Simulation summary

With DFT (LDA), we obtain for tetragonal Ca2ZrSnO6 (I4/m, #87) a calculated smallest direct gap of 4.209 eV.